Calculated properties

[r²SCAN-D4/SMD//B3LYP-D4 with no outer waters] aqueous equilibrium [MnF4(H2O)2]⁻ + F⁻ ⇌ [MnF5]²⁻ + 2 H2O (remark: the same calculation in ωB97M-V/SMD missed its lab check; the method's mean absolute error on like measurements is 8.8 log units): lg K for complex formation at 25 °C = 9.3
[r2SCAN] Cl occupying Si sites at the coincidence-lattice interface of tetragonal WSi2(110) against Ti-terminated TiN(111), substituting for Si 1.1 Å from the interface plane, one solute atom per 0.71 nm², matched at 4:9 surface cells, rotated by 0.2°, TiN strained by 1.2% and 0.4% (remark: not checked against measurements; an idealized interface, with no sites tried inside the TiN): solute segregation energy, referenced to a substitutional site in bulk WSi2 (negative values favour segregation) = -1.49 eV
[r²SCAN-D4//ωB97X-D3(BJ)] electron-attachment-induced fragmentation of vapor-phase CH2(SiH3)2 into SiH3CHSiH3⁻ and neutral H, parent molecule: 1,3-disilapropane (remark: not checked against measurements): reaction threshold energy from thermochemistry at 0 K = 2.29 eV
[harmonic transition-state theory on rev-vdW-DF2] reaction CoCp(CO)2* + H* → Co(CO)2* + CpH* on Al/Co-terminated CoAl(110) (remark: this method missed its lab check on barriers; the program warned about an electronic state; only an estimate, as no saddle converged): log10 k_fwd (s⁻¹ per site, unit coverages) at 200 °C = 0.4, log10 k_fwd (s⁻¹ per site, unit coverages) at 300 °C = 2.9, log10 k_fwd (s⁻¹ per site, unit coverages) at 400 °C = 4.7
[r²SCAN-D4/SMD//B3LYP-D4] the aqueous oxidation of the Ge-Si bond of GeH(GeH3)2-SiH3 (a cluster model of SiGe) by H2O2, 3 further explicit waters, etchant at 1 mol/L, multistep oxidation (remark: this method missed its lab check; the change with temperature is unreliable; ωB97M-V's barriers for Ge and SiGe are far above those from measured etch rates): log₁₀(k_TST/s⁻¹) per bond (80 °C, [etchant] = 1 M) = -1.7
[r2SCAN] one N atom replacing one O atom in a-InGaZnO4 at a reduced density of 4.75 g/cm³, at an O site originally bonded to Ga at 1.83 Å, Zn at 2.00 Å, In at 2.06 Å (remark: a learned potential made the glass; not checked against measurements, and a related check on crystals missed; a single hole may be bound too weakly; one site in one model): effective electron–electron correlation energy U = 1.12 eV
[r2SCAN] WC (P-6m2), neutral C-site vacancy, removed C referred to the pure element (remark: not checked against measurements): E_f = 2.5 eV
[r²SCAN-D4//ωB97X-D3(BJ)] gas-phase EI fragmentation pathway SeO2(OH)2 + e⁻ → [SeO2(OH)]⁺ + OH + 2e⁻ (remark: not checked against measurements): reaction threshold energy from thermochemistry at 0 K = 12.94 eV
[r2SCAN] amorphous 10:1:1 indium-gallium-zinc oxide, O atom (bonded to 3 In and 1 Ga at 1.89 to 2.29 Å), defect-free, quenched sample 2 (remark: such values missed their lab check; a learned potential made the glass): nuclear quadrupole coupling constant C_Q of ¹⁷O = -2.03 MHz, asymmetry ηQ of the quadrupole coupling tensor = 0.51
[transition-state theory on rev-vdW-DF2//r²SCAN+rVV10] W(110) with 0.9×10¹⁴ Br/cm² on its terrace, etch step *WBr + *Br → WBr2(g) (the W is an adatom, and takes Br from the terrace), 1.13 nm² cell (remark: not checked against measurements; a higher saddle may lie on the way; the initial surface has a lower form; the products lie above the transition state): log10(k [s⁻¹]) of the activated step at 25 °C = 7.5, log10(k [s⁻¹]) of the activated step at 250 °C = 9.7, log10(k [s⁻¹]) of the activated step at 600 °C = 10.9
[B2GP-PLYP-D3(BJ)//ωB97X-D3(BJ)] gaseous SiF2(OMe), name: difluoro(methoxo)silicon (remark: not checked against measurements): IE_v = 9.38 eV, IE_ad = 7.82 eV, vertical electron affinity = 1.08 eV, EA_ad = 1.94 eV, vertical detachment energy of the anion = 2.84 eV
[ωB97X-D3(BJ)] gaseous NbH3⁻, quartet, anion of: niobium trihydride: vibrational wavenumber in the harmonic approximation (mode 1 out of 6, lowest first) = 376 cm⁻¹, vibrational wavenumber in the harmonic approximation (mode 2 out of 6, lowest first) = 507 cm⁻¹, vibrational wavenumber in the harmonic approximation (mode 3 out of 6, lowest first) = 508 cm⁻¹, vibrational wavenumber in the harmonic approximation (mode 4 out of 6, lowest first) = 1438 cm⁻¹, vibrational wavenumber in the harmonic approximation (mode 5 out of 6, lowest first) = 1438 cm⁻¹, vibrational wavenumber in the harmonic approximation (mode 6 out of 6, lowest first) = 1497 cm⁻¹
[r²SCAN ΔSCF on r²SCAN+rVV10 geometries] 0.25 ML O(fcc)/Ir(111)-(2×2), B atom (bonded to 3 Cl, and to O of the surface) of intact adsorbed BCl3, coverage 0.98 per nm² (remark: its lab check passed, but had no case like this; partly dissociated, with a bond stretched by over 18%; a bond of the surface opens): EB(B 1s) (EF = 0, calibrated to one experimental line) = 191.11 eV
[LAK on r²SCAN geometries] amorphous 5:1:3 indium-gallium-zinc oxide, O atom (bonded to 3 In and 1 Ga at 1.86 to 2.44 Å), defect-free, quenched sample 2 (remark: such values missed their lab check; a learned potential made the glass; the sign means little, as η is near 1): nuclear quadrupole coupling constant C_Q of ¹⁷O = 2.85 MHz
[CCSD(T)//ωB97X-D3(BJ)] the gas-phase dissociative ionization e⁻ + GeBr2I2 → GeBr2I⁺ + I + 2 e⁻ (remark: not checked against measurements): reaction threshold energy from thermochemistry at 0 K = 10.22 eV
[r²SCAN on r²SCAN+rVV10 geometries] adsorbate-free (111) surface of CoSi2 with Si/Co/Si as its top three atomic layers, O atom (bonded to N, and to Si of the surface) of intact adsorbed N2O, coverage 0.91 per nm² (remark: at best metastable, as a reacted form is lower): Q_Bader of O (ground state) = -0.90 e, atoms-in-molecules (AIM) charge on O with the core vacancy present and its charge counted = -0.59 e, number of electrons gained by the adsorbate on core-hole formation from Bader analysis, which overestimates the charge transfer = 0.64
[optB86b-vdW] 5-layer stack of MoS2 in AbA CaC AcA CaC AcA stacking, sites lettered from the bottom, anions in capitals (remark: not checked against measurements): V_2 − V_1 (mean electrostatic potential at each layer's atoms, layers numbered from the bottom) = 64.1 mV, V_3 − V_2 (mean electrostatic potential at each layer's atoms, layers numbered from the bottom) = 0.0 mV, V_4 − V_3 (mean electrostatic potential at each layer's atoms, layers numbered from the bottom) = -0.1 mV, V_5 − V_4 (mean electrostatic potential at each layer's atoms, layers numbered from the bottom) = -7.6 mV
[ωB97X-D3(BJ)] gaseous V(O)H2, name: dihydridooxovanadium: zero-point energy = 0.400 eV
[harmonic transition-state theory on optB88-vdW//rev-vdW-DF2] the reaction CO2* → CO* + O* on Mo(110) (remark: the same calculation in rev-vdW-DF2 missed its lab check on barriers): log10 of the forward rate constant in s⁻¹ at 200 °C = 11.2, log10 of the forward rate constant in s⁻¹ at 300 °C = 11.7, log10 of the forward rate constant in s⁻¹ at 400 °C = 12.0, 300 °C reverse rate constant per site at unit coverages, log10(k/s⁻¹) = -2.8, log10 of the reactive sticking probability at 300 °C = 0.0
[rev-vdW-DF2] dissociation of adsorbed CF2O into adsorbed CF2 and O on Ru(0001) (remark: this method missed its lab check): intrinsic activation energy of the surface step, from the adsorbed reactant = 0.73 eV, apparent activation energy relative to the gas-phase reactant = -0.15 eV
[r²SCAN+rVV10] freestanding (010)-oriented HfO2 thin film 6 cation layers thick, cut from the ferroelectric orthorhombic Pca2_1 phase, polar axis c, with 1 H2O taken up on each face per 26 Å² cell (remark: not checked against measurements; sensitive to the arrangement of H; the k-mesh can miss a band edge): mean ionization potential (IP) of the top and bottom surfaces = 6.81 eV, electron affinity averaged over both surfaces = 1.96 eV, theoretical Eg (counting any surface states) = 4.8 eV
[r2SCAN] Ta-doped SnO2 (P42/mnm, 2.08% of Sn sites substituted, 5.7×10²⁰ cm⁻³), periodic array of neutral dopants, at the undoped r2SCAN lattice, no spin-orbit coupling (remark: the same calculation in HSE06 missed its lab check): height of the Fermi level above the valence band top = 2.718 eV, shift of the absorption edge to higher energy = 1.060 eV, optical effective mass of electrons m*_opt = 0.350 m₀, intraband plasma frequency = 1.50 eV
[ωB97M-V/SMD//B3LYP-D4] the aqueous cleavage of the Si-N bond of SiF-NH at a corner of the cage Si4(NH)6, whose other corners bear H (a cluster model of silicon nitride) by water (helped by H3PO4), 3 further explicit waters, etchant at 1 mol/L, associative path (remark: this method missed its lab check): electronic energy of the third intermediate (an adduct) with respect to the isolated reactants = -120.7 kJ mol⁻¹, E_elec rel. to isolated reactants (TS4, Si-N breaking) = -104.4 kJ mol⁻¹, product complex (PC) electronic energy relative to infinitely separated reactants = -186.4 kJ mol⁻¹
[LAK on r²SCAN geometries] amorphous 3:1:2 indium-gallium-zinc oxide, O atom (bonded to 2 In and 1 Ga; 2.50 Å from the defect) at an O vacancy (charge +2; the missing O was bonded to 2 In, 1 Ga and 1 Zn; nearest metals In at 2.1 Å, In at 2.3 Å, Ga at 2.4 Å, Zn at 2.9 Å and Ga at 3.3 Å) (remark: such values missed their lab check; a learned potential made the glass; includes a lasting rearrangement of the glass): nuclear quadrupole coupling constant C_Q of ¹⁷O = 4.71 MHz
[ωB97M-V//ωB97X-D3(BJ)] gaseous GaMe(NHMe), name: methyl(methylamido)gallium: proportion of Ga 4s character in the extra electron's orbital in the optimised anion structure = 34 %, proportion of Ga 4p character in the extra electron's orbital in the optimised anion structure = 32 %, proportion of C 2p character in the extra electron's orbital in the optimised anion structure = 15 %, proportion of H 1s character in the extra electron's orbital in the optimised anion structure = 5 %, contribution from outside the free atoms' occupied shells to the extra electron's orbital in the optimised anion = 7 %, r_rms of the extra electron's orbital in the relaxed anion = 2.1 Å
[B2GP-PLYP-D3(BJ)//ωB97X-D3(BJ)] gas-phase dissociative ionization e⁻ + PCl2(NHtBu) → PCl2 + NHtBu⁺ (rearranged) + 2 e⁻ (remark: not checked against measurements): reaction threshold energy from thermochemistry at 0 K = 8.21 eV
[HSE06-D3(BJ)//r²SCAN+rVV10] hydroxylated α-cristobalite SiO2(101) with 4.9 single silanols per nm², reaction O-HfCl3* + OH → O-HfCl2(OH)* + Cl (ligand's substitution by a radical; following O-H* + HfCl4 → O-HfCl3* + HCl; the grafted Hf is bonded to one O and one OH of the surface), 1.63 nm² cell (remark: not checked against measurements; an electron probably moves on adsorption; the surface has already gained unpaired spins): reactant adsorption energy (negative if bound) = -1.24 eV
[HSE06 on r²SCAN+rVV10 geometries] layered hexagonal ZnO with buckling suppressed by constraint, clamped to the wurtzite phase's (0001) plane at +3% biaxial strain (remark: not checked against measurements): ΔE vs. wurtzite film = 149.5 meV per formula unit
[CCSD(T)//ωB97X-D3(BJ)] gas-phase dissociation In(OEt) → In + OEt (remark: not checked against measurements; a structure keeps a stray imaginary mode): bond dissociation energy at 0 K = 3.47 eV
[a mean-field microkinetic model on r²SCAN+rVV10//rev-vdW-DF2 (worse than guessing on published processes)] WSi2 film grown by thermal ALD from sequential WCl5 and SiH3Cl exposures, in that order, on Si-terminated tetragonal-phase WSi2(112), doses: 10 Pa for 2 s then 100 Pa for 10 s, with 5 s purges (remark: this model missed its lab check; some by-products' volatility is assumed; saturation is unsure, as dense layers rebuild the surface; no growth of WSi2; that may be false, as this functional puts deposition too far uphill): net number of Si atoms deposited per unit area per cycle at 200 °C = 0.00 atoms/nm², net number of W atoms deposited per unit area per cycle at 200 °C = 0.00 atoms/nm², net number of Si atoms deposited per unit area per cycle at 300 °C = -0.0055 atoms/nm², net number of W atoms deposited per unit area per cycle at 300 °C = 0.00 atoms/nm²
[LDA] wurtzite GaN with Mg on 16.7% of the cation sites and Si on 16.7% of the cation sites, (0001) film at +2% biaxial strain, one quasi-random Ga32Mg8Si8N48 cell, single domain (remark: the same calculation in r2SCAN+rVV10 missed its lab check): piezoelectric charge constant d33,f of a clamped film, perpendicular to the film plane = 4.01 pm/V
[rev-vdW-DF2] one gold atom on free-standing monolayer 1H-TaS2 with oxygen in place of one sulfur of the upper face (remark: the same calculation in r2SCAN+rVV10 missed its lab check): binding energy at the most stable site, relative to the free atom (positive = bound) = 1.78 eV, saddle-point energy for permeation relative to the free atom = 1.16 eV, energy relative to bulk Au at its deepest site = 1.59 eV, energy relative to bulk Au at the transition state for passing through = 4.53 eV, ΔE_min (ref. adatom on pristine sheet) = -0.01 eV, energy relative to an adatom on the pristine sheet at the transition state for passing through = 2.93 eV